Simulation summary

## tetragonal Ta7Zr [P4/mmm]
PET-OMat-S (machine-learned potential) results
remark: without LO-TO splitting
top zone-centre optical mode: 172 1/cm

## AlGa2As2Sb [P3m1]
r²SCAN results
remark: without LO-TO splitting
top zone-centre optical mode: 367 1/cm